Computed values

* clean W(110), reaction C4H7O* + H2O → C4H8O + OH* at a full inhibitor layer of butanoic acid (bound by nPrCOOH → C4H7O* + O* + ½ H2; 4.0 per nm²), cell footprint 1.48 nm², gas pressure set to 10 Pa: transition-state theory on rev-vdW-DF2//r2SCAN+rVV10 (remark: r2SCAN+rVV10 missed its lab check on layers' densities and losses; the loss may only thin the layer) common logarithm of the net per-site reaction rate in s⁻¹ at 150 °C, competition from other reactions ignored -3.4, common logarithm of the net per-site reaction rate in s⁻¹ at 250 °C, competition from other reactions ignored -1.6, common logarithm of the net per-site reaction rate in s⁻¹ at 350 °C, competition from other reactions ignored -0.5, common logarithm of the net per-site reaction rate in s⁻¹ at 450 °C, competition from other reactions ignored -0.1
* clean Ru(0001), reaction C6H15O3Si* → C6H14O3Si + H* at a full inhibitor layer of trimethoxy(propyl)silane (bound by Si(nPr)(OMe)3 → SiC6H15O3* + ½ H2; 1.9 per nm²), in-plane cell area 1.57 nm²: RPBE//r2SCAN+rVV10 (remark: r2SCAN+rVV10 missed its lab check on layers' densities and losses) ΔE‡ 0.77 eV, energy of reaction to the adsorbed products 0.10 eV, reaction energy after desorption of the gaseous product -1.01 eV, ΔE_des (gaseous product) -1.11 eV
* amorphous SiO2 with 4.1×10¹⁴ OH/cm², Mo(CO)6 adsorbed on a full inhibitor layer of (dimethylamino)dimethyl(octyl)silane (bound by SiMe2(nOct)(NMe2) + H* → SiC10H23* + C2H7N; 2.8 per nm²), in-plane cell area 1.45 nm²: optB88-vdW//r2SCAN+rVV10 (remark: not checked against measurements; one patch of a glass that a learned potential made; the slab has a lower form) energy of molecular adsorption, with negative values meaning bound -0.98 eV
* TiN(100) (clean surface), reaction [C4H9S]* + LaCp3 → C5H5* + [C4H9S]La(C5H5)2 (LaCp3 = tris(cyclopentadienyl)lanthanum) at a full inhibitor layer of butanethiol (bound by BuSH → C4H9S* + ½ H2; 5.6 per nm²), less one molecule per cell,, cell footprint 1.78 nm², gas pressure set to 10 Pa: transition-state theory on r2SCAN+rVV10 (remark: not checked against measurements; from a constrained structure, not a true saddle; the reference layer relaxed to a lower form; the top may be a constrained point on the way into the layer; with estimated vibrations) Arrhenius activation energy at 250 °C, relative to the adsorbed state 1.84 eV, lg(A/s⁻¹) for the forward reaction of the adsorbed reactant, T = 250 °C 13.1, decadic logarithm of the rate coefficient in s⁻¹ for reaction out of the adsorbed state at 250 °C -4.6, log10 of the reaction probability at 250 °C -13.9
* clean Mo(110), (cyclopentadienyl)indium adsorbed on a full inhibitor layer of (dimethylamino)trimethylsilane (bound by SiMe3(NMe2) → SiC5H14N* + ½ H2; 2.0 per nm²), less one molecule per cell,, in-plane cell area 1.54 nm²: transition-state theory on r2SCAN+rVV10 (remark: not checked against measurements; with estimated vibrations) Arrhenius E_des for intact molecular desorption at 250 °C 2.47 eV, log₁₀ of the Arrhenius prefactor for desorption of the intact molecule, in s⁻¹, at 250 °C 17.5, log10[k_des,mol (s⁻¹)] at 150 °C -11.9, log10[k_des,mol (s⁻¹)] at 250 °C -6.3, log10[k_des,mol (s⁻¹)] at 350 °C -2.5
* clean Cu(111), reaction Ru(tmm)(CO)3 → Ru(tmm)(CO)2* + CO* (Ru(tmm)(CO)3 = tricarbonyl(trimethylenemethane)ruthenium) at a full inhibitor layer of octylphosphonic acid (bound by OctPO3H2 → PC8H18O3* + ½ H2; 5.4 per nm²), less one molecule per cell,, cell footprint 1.48 nm², gas pressure set to 10 Pa: transition-state theory on rev-vdW-DF2//r2SCAN+rVV10 (remark: not checked against measurements; a structure isn't fully relaxed; a surface atom is drawn up, over an unknown barrier; from a constrained structure, not a true saddle; the inhibitors move aside, over an unknown barrier; the reference layer relaxed to a lower form; with estimated vibrations) decadic logarithm of the rate coefficient in s⁻¹ for reaction out of the adsorbed state at 250 °C -25.3
* monoclinic ZrO2(-111), hydroxylated (4.5 bridging OH per nm²), reaction O-H* + HfCl4 → O-HfCl3* + HCl at a full inhibitor layer of acetic acid (bound by AcOH + OH* → C2H3O2* + H2O; 4.5 per nm²), less one molecule per cell,, in-plane cell area 1.33 nm²: ωB97M-V//r2SCAN+rVV10 (remark: not checked against measurements) ΔE‡ relative to the separated reactants -1.89 eV, activation barrier from the adsorbed state 0.71 eV, transition-state destabilization by the inhibitor (positive if raised), inhibited minus uninhibited surface at their respective best sites 0.52 eV, E(adsorbed products) − E(separated reactants) -1.91 eV, reaction energy to the fully separated products, referenced to the separated reactants -1.22 eV
* clean W(110) vs. GaN(0001) with 75% of the top-layer Ga atoms capped by OH and the other 25% by H2O, initial uptake of tetrakis(dimethylamido)hafnium with no inhibitor, under 10 Pa of precursor: transition-state theory on rev-vdW-DF2//r2SCAN+rVV10 (no better than guessing on published processes) (remark: this method missed its lab check on sticking probabilities; first steps on ideal surfaces, not a film's selectivity; the slab has a lower form; this approach missed its lab check on selectivity; uptake on GaN may be too low; uptake on W(110) may be too high) log10 of the ratio of the uptake rate on W(110) to that on GaN at 150 °C 4.6, log10 of the ratio of the uptake rate on W(110) to that on GaN at 250 °C 5.6, log10 of the ratio of the uptake rate on W(110) to that on GaN at 350 °C 6.3
* amorphous HfO2 with 6.7×10¹⁴ OH/cm², reaction O-H* + InMe3 → O-InMe2* + CH4 (InMe3 = trimethylindium) at a full inhibitor layer of butanethiol (bound by BuSH + OH* → C4H9S* + H2O; 3.3 per nm²), less one molecule per cell,, in-plane cell area 1.19 nm²: ωB97M-V//r2SCAN+rVV10 (remark: not checked against measurements; one patch of a glass that a learned potential made) ΔE‡ relative to the separated reactants -0.14 eV, activation barrier from the adsorbed state 0.97 eV, transition-state destabilization by the inhibitor (positive if raised), inhibited minus uninhibited surface at their respective best sites 0.45 eV, E(adsorbed products) − E(separated reactants) -1.87 eV, reaction energy to the fully separated products, referenced to the separated reactants -1.68 eV
* amorphous WO3 (OH coverage 4.1 nm⁻²) as native tungsten oxide, functionalized via O-H* + MoO2Br2 → O-MoO2Br* + HBr, reaction MoO2Br* + H2 → MoHOBr(OH)*, in-plane cell area 1.46 nm²: r2SCAN+rVV10 (remark: one patch of a glass that a learned potential made) Bader charge of the reacting Mo atom at the transition state 2.54 e, Bader charge of the reacting O atom at the transition state -0.94 e
* hydroxylated (0001) face of hexagonal La2O3 at an areal OH density of 10.0 nm⁻², reaction HfCl4 → HfCl3* + Cl* at a full inhibitor layer of aniline (bound by aniline + OH* → C6H6N* + H2O; 3.3 per nm²), cell footprint 1.20 nm², gas pressure set to 10 Pa: transition-state theory on rev-vdW-DF2//r2SCAN+rVV10 (remark: not checked against measurements; from a constrained structure, not a true saddle; other bonds change too; the slab has a lower form; the surface has many forms, and lower ones may exist; the top may be a constrained point on the way into the layer; with estimated vibrations) decadic logarithm of the rate coefficient in s⁻¹ for reaction out of the adsorbed state at 250 °C 5.7
* amorphous Al2O3 with 7.2 OH per nm², carrying the product of O-H* + RuCpEt(CO)2 → O-RuEt(CO)2* + CpH, H2 adsorbed, in-plane cell area 1.11 nm²: HSE06-D3(BJ)//r2SCAN+rVV10 (remark: not checked against measurements; one patch of a glass that a learned potential made; the precursor's own reaction is doubtful; the slab has a lower form) energy of molecular adsorption, with negative values meaning bound -0.07 eV
* bare cubic TaN(100), distorted, MoCl5 adsorbed on a full inhibitor layer of bis(dimethylamino)dimethylsilane (bound by SiMe2(NMe2)2 → SiC4H12N* + C2H6N*; 1.3 per nm²), less one molecule per cell,, 1.54 nm² cell, gas at 10 Pa: transition-state theory on optB88-vdW//r2SCAN+rVV10 (remark: not checked against measurements; its electronic state is in doubt; the ideal slab's distortion is peculiar to this cell; with estimated vibrations) log10 θ_mol,eq (fractional, non-reactive) at 400 °C 0.0
* hydroxylated wurtzite ZnO(0001) (5.6 bridging OH/nm²), reaction SiMe3(NMe2) → SiMe3* + NMe2* (SiMe3(NMe2) = (dimethylamino)trimethylsilane), in-plane cell area 1.08 nm²: r2SCAN+rVV10 (remark: an unconfirmed saddle; the polar slab has an unscreened field; the saddle may be that of another motion) Bader charge of the reacting O atom at the transition state -1.25 e, Bader charge of the reacting Si atom at the transition state 2.97 e
* a-TiO2:OH (4.1 per nm²) with O-Mo(CO)3(cht·H)* from the O-H* + Mo(cht)(CO)3 step, reaction Mo(CO)3(cht·H)* + H2 → MoH(CO)3(cht·H)* + H* (with that H on an atom that held the fragment), in-plane cell area 1.46 nm²: ωB97M-V//r2SCAN+rVV10 (remark: not checked against measurements; one patch of a glass that a learned potential made) E(adsorbed products) − E(separated reactants) 0.25 eV
* native oxide of molybdenum, modeled as amorphous MoO3 with 4.1 OH per nm², reaction Ru(tmm)(CO)3 → Ru(tmm)(CO)2* + CO (Ru(tmm)(CO)3 = tricarbonyl(trimethylenemethane)ruthenium) at a full inhibitor layer of aniline (bound by aniline + OH* → C6H6N* + H2O; 2.7 per nm²), less one molecule per cell,, cell footprint 1.46 nm², gas pressure set to 10 Pa: transition-state theory on HSE06-D3(BJ)//r2SCAN+rVV10 (remark: not checked against measurements; a structure isn't fully relaxed; from a constrained structure, not a true saddle; one patch of a glass that a learned potential made; with estimated vibrations) decadic logarithm of the reverse reaction rate constant, k in s⁻¹, at 250 °C 4.0
* amorphous Ta2O5 with 4.7 OH/nm² after O-H* + Mo(C6H6)2 → O-Mo(C6H6)(C6H6·H)*, reaction Mo(C6H6)(C6H6·H)* + H2 → MoH(C6H6)(C6H6·H)* + H* (with that H on an atom that held the fragment), cell footprint 1.27 nm², gas pressure set to 10 Pa: transition-state theory on r2SCAN+rVV10 (remark: not checked against measurements; a by-product's leaving isn't counted; a lower path may exist; a product has no bond to the surface, and might desorb; one patch of a glass that a learned potential made; other bonds change too; the product can fall back, so it assumes a further step that takes 1 s; the slab has a lower form; with estimated vibrations) common logarithm of the net per-site reaction rate in s⁻¹ at 150 °C, competition from other reactions ignored -11.7, common logarithm of the net per-site reaction rate in s⁻¹ at 250 °C, competition from other reactions ignored -11.0, common logarithm of the net per-site reaction rate in s⁻¹ at 350 °C, competition from other reactions ignored -10.9, common logarithm of the net per-site reaction rate in s⁻¹ at 450 °C, competition from other reactions ignored -10.8
* β-Si3N4(0001) with 6.0 OH and 6.0 NH per nm², carrying the product of Mo(cht)(CO)3 → Mo(cht)(CO)2* + CO, reaction Mo(cht)(CO)2* + H2 → Mo(cht)(CO)(H2)* + CO, in-plane cell area 1.50 nm²: optB88-vdW//r2SCAN+rVV10 (remark: not checked against measurements; a lower path may exist; the precursor's own reaction is doubtful; the slab has a lower form) activation barrier from the adsorbed state 1.62 eV, ΔE‡ relative to the separated reactants 1.51 eV
* Si0.5Ge0.5(100) surface in which each Si–Ge dimer has OH on Si and H on Ge, with the OH alternating between the two sides of the row, full inhibitor layer of butanethiol (bound by BuSH → C4H9S* + H*, opening a bond of the surface), grafting density 1.6 molecules/nm², 1.22 nm² simulation cell: HSE06-D3(BJ)//r2SCAN+rVV10 (remark: r2SCAN+rVV10 missed its lab check on layers' densities and losses; one more molecule would fit; this layer may not form) mean ΔEr per molecule -1.01 eV
* clean Co(0001), reaction Mo(PhEt)2 → Mo(PhEt)* + PhEt* (Mo(PhEt)2 = bis(ethylbenzene)molybdenum), in-plane cell area 1.47 nm²: optB88-vdW//r2SCAN+rVV10 (remark: r2SCAN+rVV10 missed its lab check on barriers; a structure isn't fully relaxed; from a constrained structure, not a true saddle) ΔE‡ relative to the separated reactants -1.61 eV
* amorphous-like RuO2 layer on Ru(0001) with 3.8 surface OH per nm² (modelling Ru's native oxide), reaction C3H9OSi* + H2 → C3H10OSi + H* at a full inhibitor layer of (dimethylamino)trimethylsilane (bound by SiMe3(NMe2) + H* → SiC3H9* + C2H7N; 2.5 per nm²), in-plane cell area 1.57 nm²: optB88-vdW//r2SCAN+rVV10 (remark: r2SCAN+rVV10 missed its lab check on layers' densities and losses; an unconfirmed saddle; its electronic state is in doubt; one patch of a glass that a learned potential made; the saddle covers only part of the step; the top comes before the co-reactant splits) ΔE‡ relative to the separated reactants 0.24 eV, largest barrier from any local minimum along the path 0.12 eV
* bare cubic TaN(100), distorted versus amorphous SiO2 with 4.1 OH per nm², initial uptake of pentakis(dimethylamido)tantalum with no inhibitor, under 10 Pa of precursor: transition-state theory on rev-vdW-DF2//r2SCAN+rVV10 (no better than guessing on published processes) (remark: this method missed its lab check on sticking probabilities; first steps on ideal surfaces, not a film's selectivity; one patch of a glass that a learned potential made; the slab has a lower form; this approach missed its lab check on selectivity; uptake on TaN(100) may be too high) lg of the uptake rate on TaN(100) relative to that on SiO2, at 150 °C 0.0, lg of the uptake rate on TaN(100) relative to that on SiO2, at 250 °C 0.0, lg of the uptake rate on TaN(100) relative to that on SiO2, at 350 °C 0.0
* w-CoO(0001) with a bridging OH density of 5.7 × 10¹⁴ cm⁻² (Co native oxide model), reaction [C6H6N]* + Ru(EtCp)2 → EtCp* + [C6H6N]Ru(EtCp) (Ru(EtCp)2 = bis(ethylcyclopentadienyl)ruthenium) at a full inhibitor layer of aniline (bound by aniline + OH* → C6H6N* + H2O; 3.6 per nm²), less one molecule per cell,, cell footprint 1.40 nm², gas pressure set to 10 Pa: transition-state theory on optB88-vdW//r2SCAN+rVV10 (remark: not checked against measurements; from a constrained structure, not a true saddle; this method nearly closes the oxide's gap; with estimated vibrations) common logarithm of the net per-site reaction rate in s⁻¹ at 150 °C, competition from other reactions ignored -27.3, common logarithm of the net per-site reaction rate in s⁻¹ at 250 °C, competition from other reactions ignored -20.7, common logarithm of the net per-site reaction rate in s⁻¹ at 350 °C, competition from other reactions ignored -16.9
* AlN(0001), with NH2 on three in four of the top Al atoms and NH3 on the rest, carrying the product of N-H* + Ru(dmpd)2 → N-Ru(dmpd)* + Hdmpd, reaction Ru(dmpd)* + H2 → RuH* + Hdmpd, in-plane cell area 1.00 nm²: optB88-vdW//r2SCAN+rVV10 (remark: not checked against measurements; the polar slab has an unscreened field; the precursor's own reaction is doubtful; the reference surface relaxed to a lower form) E(adsorbed products) − E(separated reactants) 0.49 eV